DFT results

compound  system  functional  remark  initial-state Mg 2p core-level shift (CLS) in binding energy vs. pristine bulk, mean over 3 atoms 3.8 Å from the defect centre [eV]  initial-state shift in Mg 2p core-electron binding energy (ΔCEBE) from its perfect-crystal value, for a single atom 4.3 Å from the defect center [eV]
MgO  Li_Mg–Sc_Mg, q = 0  r2SCAN  such values missed their lab check, which had only other elements  -0.13  -0.14